First-principles data

At the r2SCAN meta-GGA level, interstitial iron at a coherent (111) twin boundary in Si (Fd-3m, no. 227) (charge state 0) shows a Q_Bader(Fe), lowest-energy fault site of -0.07 e, a nearest-neighbour distance of Fe at the lowest-energy site in the fault of 2.196 angstrom, a Q_Bader(Fe), far from the fault of 0.22 e, a Fe nearest-neighbour distance far from the fault plane of 2.389 angstrom and a relaxation volume at a bulk-like site far from the fault plane of 0.4 Å3.
At the r²SCAN+rVV10 level, single Fe adatom on a free-standing pristine 1T-PtSe2 monolayer (relaxed adsorption geometry) shows a Bader charge of Fe of 0.66 e, a minimum Fe–Se separation of 2.42 angstrom and a minimum Fe–Pt separation of 2.76 angstrom.